Calculated properties

Calculations on the reaction CHC(O)CHCC* → CCCHC(C)O* + H* on Rh(100) with rev-vdW-DF2 yield a C-H bond length in the transition state (breaking bond) of 1.45 Å, an abs(ν_imag) at the TS, rigid slab of 536 cm^-1, a q_Bader(ads) at the TS of -0.90 e and a ΔZPE‡ (forward) of -0.17 eV.